Formula	Case	Functional	Remark	Initial-state O 1s core-level binding energy shift relative to the O average in the defect-free film [eV]	Defect-induced initial-state shift in the O 1s binding energy of the same atom [eV]
reduced-density amorphous InGaZnO4 (ρ = 5.24 g cm⁻³)	O atom (of a hydroxyl; neighbours Ga at 1.87 Å (which has 4 O), Zn at 2.01 Å (5 O); H at 0.968 Å; 0.97 Å from the defect) at interstitial H (charge -1; as a hydroxyl; nearest metals Ga at 2.4 Å, Zn at 2.5 Å, Ga at 2.6 Å, Zn at 2.6 Å and Zn at 3.0 Å)	DFT (r2SCAN)	not checked against measurements; a learned potential made the glass; metals trap two of the electrons, and in HSE06 such forms are almost never as stable as charge +1; includes a lasting rearrangement of the glass; without the cell's charged background, about 0.2 eV higher per unit of positive charge; with the core hole its sign may differ	0.16	0.34
amorphous InGaZnO_x (In/Ga/Zn molar ratio 1/3/2)	O atom (bonded to 1 In, 1 Ga and 1 Zn; 2.88 Å from the defect) at an O vacancy holding two H (charge 0; as two H on metals; the missing O was bonded to 2 In, 1 Ga and 1 Zn; nearest metals In at 1.6 Å, Ga at 1.8 Å, Zn at 2.7 Å, In at 3.3 Å and Ga at 3.8 Å)	DFT (r2SCAN)	not checked against measurements; a learned potential made the glass; the structure isn't a minimum in HSE06; includes a lasting rearrangement of the glass; with the core hole its sign may differ	0.14	0.12
amorphous In-Ga-Zn oxide (In:Ga:Zn = 2:1:1)	O atom (bonded to 3 In and 1 Zn; 3.90 Å from the defect) at interstitial H (charge -1; as a hydroxyl; nearest metals In at 2.4 Å, In at 2.6 Å, Zn at 2.6 Å, In at 2.6 Å and In at 3.3 Å)	DFT (r2SCAN)	not checked against measurements; a learned potential made the glass; it may ionize in a larger cell; metals trap two of the electrons, and in HSE06 such forms are almost never as stable as charge +1; without the cell's charged background, about 0.2 eV higher per unit of positive charge; with the core hole its sign may differ	-0.63	-0.20
Ga2O3 with an amorphous structure	O atom (neighbours Ga at 1.92 Å (which has 4 O), Ga at 1.99 Å (5 O), Ga at 2.02 Å (5 O); 2.51 Å from the defect) at interstitial H (charge -1; as H on metal; nearest metals Ga at 1.7 Å, Ga at 1.8 Å, Ga at 2.6 Å, Ga at 3.2 Å and Ga at 3.4 Å)	DFT (r2SCAN)	not checked against measurements; a learned potential made the glass; usually not the lowest form at this charge; without the cell's charged background, about 0.2 eV higher per unit of positive charge; with the core hole its sign may differ	-1.10	-0.47
amorphous Ga-Zn oxide (Ga:Zn = 1:5)	O atom (bonded to 4 Zn; to 5 Zn without the defect; 3.94 Å from the defect) at an O vacancy holding one H (charge -1; as H on metal; the missing O was bonded to 4 Zn; nearest metals Zn at 1.8 Å, Zn at 1.8 Å, Zn at 2.2 Å, Zn at 2.7 Å and Zn at 3.3 Å)	DFT (r2SCAN)	not checked against measurements; a learned potential made the glass; metals trap two of the electrons, and in HSE06 such forms are almost never as stable as charge +1; without the cell's charged background, about 0.2 eV higher per unit of positive charge; with the core hole its sign may differ	-0.51	-0.10
amorphous In-Ga-Zn oxide (In:Ga:Zn = 5:1:3)	O atom (bonded to 2 In and 1 Zn; to 2 In, 1 Ga and 1 Zn without the defect; 3.64 Å from the defect) at interstitial H (charge +1; as a hydroxyl; nearest metals In at 2.5 Å, In at 2.7 Å, Zn at 2.8 Å, In at 2.9 Å and In at 3.0 Å)	DFT (r2SCAN)	not checked against measurements; a learned potential made the glass; without the cell's charged background, about 0.2 eV higher per unit of positive charge; with the core hole its sign may differ	-0.13	-0.11
gallium zinc oxide (amorphous, 2 Ga per 1 Zn)	O atom (bonded to 3 Ga and 1 Zn; to 2 Ga and 1 Zn without the defect; 2.13 Å from the defect) at an O vacancy holding one H (charge +1; as H on metal; the missing O was bonded to 3 Ga; nearest metals Ga at 1.8 Å, Ga at 2.0 Å, Ga at 2.3 Å, Zn at 3.2 Å and Ga at 3.3 Å)	DFT (r2SCAN)	not checked against measurements; a learned potential made the glass; without the cell's charged background, about 0.2 eV higher per unit of positive charge; with the core hole its sign may differ	0.45	0.77
gallium zinc oxide (amorphous, 1 Ga per 2 Zn)	O atom (bonded to 1 Ga and 3 Zn; 3.55 Å from the defect) at interstitial H (charge -1; as a hydroxyl; nearest metals Ga at 2.3 Å, Ga at 2.5 Å, Ga at 2.6 Å, Zn at 3.1 Å and Zn at 3.1 Å)	DFT (r2SCAN)	not checked against measurements; a learned potential made the glass; metals trap two of the electrons, and in HSE06 such forms are almost never as stable as charge +1; without the cell's charged background, about 0.2 eV higher per unit of positive charge; with the core hole its sign may differ	0.41	0.08
indium zinc oxide (amorphous, 1 In per 1 Zn)	O atom (bonded to 4 In; 3.24 Å from the defect) at interstitial H (charge +1; as a hydroxyl; nearest metals Zn at 2.5 Å, Zn at 2.5 Å, In at 2.8 Å, In at 2.9 Å and In at 3.1 Å)	DFT (r2SCAN)	not checked against measurements; a learned potential made the glass; without the cell's charged background, about 0.2 eV higher per unit of positive charge; with the core hole its sign may differ	0.98	0.34
In2O3 with an amorphous structure	O atom (bonded to 4 In; 3.45 Å from the defect) at an O vacancy holding one H (charge -1; as H on metal; the missing O was bonded to 3 In; nearest metals In at 1.4 Å, In at 1.9 Å, In at 2.3 Å, In at 3.1 Å and In at 3.8 Å)	DFT (r2SCAN)	not checked against measurements; a learned potential made the glass; metals trap two of the electrons, and in HSE06 such forms are almost never as stable as charge +1; without the cell's charged background, about 0.2 eV higher per unit of positive charge; with the core hole its sign may differ	0.11	0.07
amorphous InGaZnO_x (In/Ga/Zn molar ratio 1/1/2)	O atom (bonded to 1 Ga and 2 Zn; 3.37 Å from the defect) at an O vacancy (charge 0; the missing O was bonded to 2 Ga and 1 Zn; nearest metals Ga at 1.5 Å, Ga at 1.8 Å, Ga at 3.2 Å, Zn at 3.3 Å and Zn at 3.4 Å)	DFT (r2SCAN)	not checked against measurements; a learned potential made the glass; includes a lasting rearrangement of the glass; with the core hole its sign may differ	-0.62	-0.12
amorphous InGaZnO_x (In/Ga/Zn molar ratio 10/1/1)	O atom (bonded to 3 In and 1 Ga; 3.90 Å from the defect) at an O vacancy holding two H (charge +2; as one H on metal and a hydroxyl; the missing O was bonded to 3 In and 1 Zn; nearest metals In at 1.9 Å, In at 2.3 Å, Zn at 2.6 Å, In at 2.8 Å and In at 3.4 Å)	DFT (r2SCAN)	not checked against measurements; a learned potential made the glass; without the cell's charged background, about 0.2 eV higher per unit of positive charge; with the core hole its sign may differ	0.09	-0.07